When a surface O atom (bonded to 3 La, and to Si of the adsorbate; 0.5 Å above the adsorbate-free surface's top heavy atom) beside reacted SiH2I2 (split into H2ISi (on La and O) and I (on La)) on clean h-La2O3(0001) surface (surface concentration Γ = 0.83 nm⁻²) is calculated with HSE06 ΔSCF on r2SCAN+rVV10 geometries (remark: its lab check passed, but had no case like this; the substrate's O line converged slowly; other products may be lower; a little less sure, as it converged slowly), the ΔE_B(O 1s) relative to the substrate line is 2.51 eV.
We ran r2SCAN ΔSCF on r2SCAN+rVV10 geometries on an O atom (in C4CoO4; bonded to C; O-C 1.18 Å) of reacted Co2(CO)8 (split into 2 × C4CoO4 (on Co and Si)) on Si-terminated bare CoSi2(111) surface (outermost trilayer Si-Co-Si) (surface concentration Γ = 0.91 nm⁻²) (remark: not checked against measurements; other products may be lower) and found that its ΔE_B(O 1s) + Φ(adsorbate-free surface), relative to the average over 6 O bonded to C in gaseous Co2(CO)8 is -3.76 eV, its initial-state part of the O 1s shift (relative to O bonded to C in gaseous Co2(CO)8, a mean over 6 such atoms, after adding the adsorbate-free surface's work function) is -1.13 eV and its final-state (screening) part of the O 1s shift (relative to O bonded to C in gaseous Co2(CO)8, a mean over 6 such atoms, after adding the adsorbate-free surface's work function) is -2.63 eV.
We ran r2SCAN ΔSCF on an O atom (of a hydroxyl; neighbours In at 2.17 Å (which has 5 O), In at 2.33 Å (6 O), In at 2.34 Å (5 O); H at 0.970 Å; 0.97 Å from the defect) at interstitial H (charge +1; as a hydroxyl; nearest metals In at 2.5 Å, In at 2.5 Å, In at 2.6 Å, In at 2.7 Å and In at 3.5 Å) in amorphous In-Zn oxide (In:Zn = 1:2) (remark: a learned potential made the glass; includes a lasting rearrangement of the glass; without the cell's charged background, about 0.2 eV higher per unit of positive charge) and found that its O 1s chemical shift in binding energy, referenced to the average of all O sites in the defect-free film is 1.79 eV.
When Zr_Al-La_Al in alpha-Al2O3 (R-3c) (charge +1, atom: O with 2 Al at 1.86 to 1.87 Å, 1 Zr at 2.09 Å and 1 La at 2.54 Å, 2.1 Å from the defect) is calculated with r2SCAN ΔSCF (remark: such values missed their lab check), the binding-energy shift of the O 1s photoemission peak from its position in the defect-free material is -0.09 eV, the initial-state term of ΔE_B(O 1s) (defective minus perfect crystal) is 0.33 eV and the final-state contribution to the O 1s core-level shift relative to the perfect crystal is -0.42 eV.
We ran r2SCAN ΔSCF on HSE06 geometries on an O atom (bonded to 1 P at 1.54 Å and 1 Al at 1.79 Å with an angle of 119°; bonded to the added P; 0.7 Å into the amorphous Al2O3 from the interface) at P on In's site (charge +2; 0.4 Å into the InP from the interface) in a stack of Al2O3 on In-terminated InP(001) (remark: atoms' shifts narrowly missed their lab check; one small model of the interface; includes a wider rearrangement of the stack; atoms move off their sites) and found that its O 1s chemical shift relative to the same atom in the absence of the defect is 2.41 eV.
We ran r2SCAN ΔSCF on an O atom (neighbours Ga at 1.87 Å (which has 3 O), Ga at 1.89 Å (4 O), Zn at 2.05 Å (4 O); 2.21 Å from the defect) at an O vacancy holding one H (charge -1; as H on metal; the missing O was bonded to 1 In, 1 Ga and 1 Zn; nearest metals Zn at 1.7 Å, In at 2.0 Å, Ga at 2.6 Å, Ga at 3.4 Å and Ga at 3.6 Å) in amorphous InGaZnO4 cooled from the melt at 3 K/ps (remark: not checked against measurements; a learned potential made the glass; metals trap two of the electrons, and in HSE06 such forms are almost never as stable as charge +1; without the cell's charged background, about 0.2 eV higher per unit of positive charge) and found that its O 1s chemical shift in binding energy, referenced to the average of all O sites in the defect-free film is -0.30 eV.
We ran HSE06 ΔSCF on r2SCAN geometries on the O atom (of those within 4 Å) whose 1s level changes most at an O vacancy (charge +2) in amorphous In-Zn oxide (In:Zn = 2:1) (remark: not checked against measurements; a learned potential made the glass; without the cell's charged background, about 0.2 eV higher per unit of positive charge; some sites aren't minima in HSE06; some sites include a lasting rearrangement of the glass) and found that its avg. ΔBE(O 1s) (35 sites, vs. mean O BE of the defect-free film) is 0.25 eV, its O 1s BE shift vs. the defect-free film's O mean (lowest of 35 sites) is -1.02 eV, its highest of 35 site-resolved oxygen 1s binding-energy shifts, with the oxygen mean in the defect-free film taken as zero is 1.12 eV, its chemical shift of the O 1s binding energy with respect to its average in the defect-free film, averaged over the 4 O atoms bound to 2 In and 1 Zn is 0.00 eV, its chemical shift of the O 1s binding energy with respect to its average in the defect-free film, averaged over the 3 O atoms bound to 2 In and 2 Zn is 0.10 eV and its O 1s ⟨ΔE_b⟩ over the 4 sites with bonds to 3 In (zero at the mean O binding energy of the film without defects) is 0.20 eV.
We ran PBEsol ΔSCF on HSE06 geometries on an O atom (bonded to 3 Al at 1.73 to 1.88 Å; 3.7 Å from the defect's centre; 5.4 Å into the amorphous Al2O3 from the other interface) at an O vacancy (charge 0; 4.4 Å into the amorphous Al2O3 from the interface) in a stack of bilayer of a-Al2O3 on top of a-SiO2 (remark: atoms' shifts narrowly missed their lab check; one small model of the interface; includes a wider rearrangement of the stack; atoms move off their sites) and found that its O 1s chemical shift relative to the same atom in the absence of the defect is 0.77 eV, its O 1s chemical shift due to initial-state effects, relative to the same atom in the defect-free system is 0.73 eV and its final-state (screening) contribution to the O 1s binding energy shift relative to the same atom in the defect-free structure is 0.04 eV.
We ran r2SCAN ΔSCF on HSE06 geometries on an O atom (bonded to 1 H at 0.96 Å, 2 Zn at 2.07 to 2.16 Å and 1 In at 2.32 Å; bonded to the added H; 2.7 Å into the amorphous InGaZnO4 from the interface) at an O vacancy with added H (charge +3; 3.0 Å into the amorphous InGaZnO4 from the interface) in a stack of bilayer of a-SiO2 on top of a-InGaZnO4 (remark: atoms' shifts narrowly missed their lab check; one small model of the interface; includes a wider rearrangement of the stack; an unsure alignment; atoms move off their sites; the passivant doesn't stay bonded at the defect) and found that its O 1s chemical shift from the average binding energy in the bulk-like region of the amorphous InGaZnO4 in the absence of the defect is 2.00 eV.
When an O atom (neighbours Ga at 1.99 Å (which has 5 O), In at 2.15 Å (5 O), In at 2.18 Å (6 O), In at 2.45 Å (5 O); 2.8 Å from the defect) at an O vacancy (charge +2; the missing O was bonded to 3 In; nearest metals In at 2.7 Å, In at 2.7 Å, Ga at 2.8 Å, In at 2.9 Å and In at 3.2 Å) in non-crystalline In-Ga oxide of metal composition In:Ga = 1:1 is calculated with LAK ΔSCF on r2SCAN geometries (remark: not checked against measurements; a learned potential made the glass; without the cell's charged background, about 0.2 eV higher per unit of positive charge), the O 1s chemical shift in binding energy, referenced to the average of all O sites in the defect-free film is -0.12 eV.
When O_C-Be_C in diamond (C) (charge -2, atom: O with 2 C at 1.43 Å and 1 Be at 1.59 Å, part of the defect) is calculated with r2SCAN ΔSCF (remark: such values missed their lab check; one k-point can split like atoms by about 0.3 eV), the O 1s binding energy minus that of interstitial oxygen in charge state 0 is -0.74 eV, the initial-state contribution to the O 1s core-level shift relative to interstitial O in charge state 0 is 0.02 eV and the final-state component of the O 1s CLS (vs. O_i with q = 0) is -0.76 eV.
We ran r2SCAN ΔSCF on an O atom (of a hydroxyl; neighbours Ga at 1.84 Å (which has 4 O), Zn at 2.00 Å (4 O); H at 0.973 Å; 0.97 Å from the defect) at interstitial H (charge +1; as a hydroxyl; nearest metals Ga at 2.5 Å, Zn at 2.6 Å, Ga at 3.2 Å, Zn at 3.3 Å and Ga at 3.3 Å) in non-crystalline Ga-Zn oxide of metal composition Ga:Zn = 2:1 (remark: a learned potential made the glass; includes a lasting rearrangement of the glass; without the cell's charged background, about 0.2 eV higher per unit of positive charge) and found that its O 1s chemical shift in binding energy, referenced to the average of all O sites in the defect-free film is 1.50 eV.
We ran r2SCAN ΔSCF on r2SCAN+rVV10 geometries on an O atom (bonded to Ru, and to Zn of the surface) of intact adsorbed RuO4 on fluorinated wurtzite ZnO(10-10), with 11.9 F per nm² (coverage 0.75 per nm²) (remark: not checked against measurements; the surface is metastable, as it has a lower form; less sure, as electrons probably drifted into a level that the hole pulls down) and found that its ΔBE(O 1s) vs. O bonded to Ru in RuO4(g) is -1.12 eV and its final-state relaxation contribution to the O 1s chemical shift from oxygen bonded to ruthenium in the free RuO4 molecule is -2.17 eV.
We ran PBEsol ΔSCF on HSE06+D3(BJ) geometries on an O atom (bonded to 3 Hf at 2.02 to 2.20 Å; 2.2 Å from the defect's centre; 4.1 Å into the amorphous HfO2 from the interface) at an O vacancy (charge +2; 3.2 Å into the amorphous HfO2 from the interface) in a stack of amorphous HfO2 on monolayer WS2 (remark: atoms' shifts narrowly missed their lab check; one small model of the interface) and found that its O 1s chemical shift relative to the same atom in the absence of the defect is 0.79 eV, its O 1s chemical shift due to initial-state effects, relative to the same atom in the defect-free system is 0.88 eV and its final-state (screening) contribution to the O 1s binding energy shift relative to the same atom in the defect-free structure is -0.09 eV.
We ran HSE06 ΔSCF on r2SCAN geometries on an O atom (neighbours Ga at 1.92 Å (which has 5 O), In at 2.06 Å (5 O), In at 2.12 Å (5 O); 2.67 Å from the defect) at interstitial H (charge -1; as H on metal; nearest metals Zn at 1.7 Å, In at 1.8 Å, In at 2.6 Å, In at 3.3 Å and Ga at 3.7 Å) in amorphous mixed oxide of indium, gallium and zinc in the atomic proportions 3:2:1 (remark: not checked against measurements; a learned potential made the glass; usually not the lowest form at this charge; without the cell's charged background, about 0.2 eV higher per unit of positive charge) and found that its O 1s chemical shift in binding energy, referenced to the average of all O sites in the defect-free film is -0.54 eV.
We ran r2SCAN ΔSCF on an O atom (bonded to 1 Al at 1.76 Å and 2 Mo at 2.06 to 2.10 Å; 3.6 Å from the defect's centre; 1.9 Å into the amorphous Al2O3 from the electrode's outer plane) at interstitial C (in the electrode's outer plane) in a stack of Mo(110)/a-Al2O3/Mo(110) stack with 6.2 extra O atoms per nm² (remark: atoms' shifts narrowly missed their lab check; one small model of the interface; the stack has a lower, rebuilt form; includes a wider rearrangement of the stack; the shift's zero is unsure by a few tenths of an eV) and found that its O 1s BE shift (reference: mean peak position in defect-free amorphous Al2O3, 3–5.5 Å from the metal) is -1.73 eV.
When an O atom (neighbours Zn at 1.91 Å (which has 4 O), Zn at 1.93 Å (4 O), In at 2.11 Å (4 O); 2.7 Å from the defect) at interstitial H (charge -1; as H on metal; nearest metals Zn at 1.7 Å, In at 1.9 Å, Zn at 2.2 Å, Zn at 3.3 Å and In at 3.5 Å) in amorphous mixed oxide of indium, gallium and zinc in the atomic proportions 5:1:6 is calculated with LAK ΔSCF on r2SCAN geometries (remark: not checked against measurements; a learned potential made the glass; usually not the lowest form at this charge; without the cell's charged background, about 0.2 eV higher per unit of positive charge), the O 1s chemical shift in binding energy, referenced to the average of all O sites in the defect-free film is -0.35 eV.
When an O atom (neighbours Ga at 1.86 Å (which has 5 O), Zn at 1.87 Å (4 O), Zn at 1.91 Å (4 O); 2.98 Å from the defect) at an O vacancy (charge +2; the missing O was bonded to 1 Ga and 3 Zn; nearest metals Zn at 1.7 Å, Ga at 2.3 Å, Ga at 2.6 Å, Zn at 2.8 Å and Zn at 2.8 Å) in amorphous mixed oxide of indium, gallium and zinc in the atomic proportions 1:3:6 is calculated with HSE06 ΔSCF on r2SCAN geometries (remark: not checked against measurements; a learned potential made the glass; includes a lasting rearrangement of the glass; without the cell's charged background, about 0.2 eV higher per unit of positive charge), the O 1s chemical shift in binding energy, referenced to the average of all O sites in the defect-free film is -0.46 eV.
We ran r2SCAN ΔSCF on HSE06 geometries on an O atom (bonded to 2 Al at 1.75 to 1.76 Å and 1 Hf at 2.11 Å; 2.4 Å from the defect's centre; 0.9 Å into the amorphous Al2O3 from the interface) at interstitial H (charge -1; 0.1 Å into the amorphous HfO2 from the interface) in a stack of bilayer of a-HfO2 on top of a-Al2O3 (remark: atoms' shifts narrowly missed their lab check; one small model of the interface; includes a wider rearrangement of the stack) and found that its O 1s chemical shift from the average binding energy in the bulk-like region of the amorphous Al2O3 in the absence of the defect is 0.11 eV.
We ran PBEsol ΔSCF on HSE06 geometries on an O atom (bonded to 3 Al at 1.92 to 2.09 Å and 1 In at 2.04 Å; bonded to the added In; 1.9 Å into the amorphous Al2O3 from the interface) at In on Al's site (charge 0; 2.1 Å into the amorphous Al2O3 from the interface) in a stack of bilayer of a-Al2O3 on top of a-InGaZn4O7 (remark: atoms' shifts narrowly missed their lab check; one small model of the interface) and found that its O 1s chemical shift from the average binding energy in the bulk-like region of the amorphous Al2O3 in the absence of the defect is -0.50 eV, its initial-state part of ΔE_B(O 1s) w.r.t. the mean E_B of interior sites in amorphous Al2O3 with the defect absent is 0.04 eV and its final-state term in ΔE_B(O 1s), taking the interior mean of the defect-free amorphous Al2O3 as zero is -0.54 eV.
When Sc_Hf-S_O in monoclinic HfO2 (P2_1/c) (charge +1, on the O site with 3 Hf at 2.04 to 2.14 Å, atom: O with 1 S at 1.70 Å, 2 Hf at 2.14 to 2.22 Å and 1 Sc at 2.27 Å, 1.7 Å from the defect) is calculated with r2SCAN ΔSCF (remark: such values missed their lab check), the ΔE_B(O 1s) relative to the same site in the perfect lattice is 2.20 eV, the O 1s BE shift referenced to the mean over O sites in the pristine host is 1.96 eV, the O 1s BE shift due to initial-state effects, relative to the same lattice site in the pristine bulk is 2.35 eV and the final-state contribution to the O 1s core-level shift relative to the same site in the perfect crystal is -0.15 eV.
We ran PBEsol ΔSCF on r2SCAN geometries on Sc on Ce's site next to a vacancy of O in ceria (CeO2) (Fm-3m) (charge +1, atom: O with 4 Ce at 2.32 to 2.38 Å, 4.5 Å from the defect) (remark: such values missed their lab check) and found that its binding-energy shift of the O 1s photoemission peak from its position in the defect-free material is 0.20 eV.
When V_O-N_O in rhombohedral perovskite LaAlO3 (charge +3, atom: O with 1 N at 1.64 Å, 1 Al at 1.84 Å and 3 La at 2.43 to 3.23 Å, 1.6 Å from the defect) is calculated with PBEsol ΔSCF on r2SCAN geometries (remark: such values missed their lab check), the binding-energy shift of the O 1s photoemission peak from its position in the defect-free material is 2.16 eV.
We ran LAK ΔSCF on r2SCAN geometries on an O atom (neighbours Ga at 1.84 Å (which has 4 O), In at 2.03 Å (4 O), In at 2.23 Å (4 O); 3.54 Å from the defect) at an O vacancy (charge 0; the missing O was bonded to 1 In and 2 Ga; nearest metals In at 1.6 Å, Ga at 1.7 Å, Ga at 2.4 Å, Ga at 3.2 Å and Ga at 3.7 Å) in non-crystalline In-Ga oxide of metal composition In:Ga = 1:2 (remark: not checked against measurements; a learned potential made the glass) and found that its O 1s chemical shift in binding energy, referenced to the average of all O sites in the defect-free film is -0.06 eV.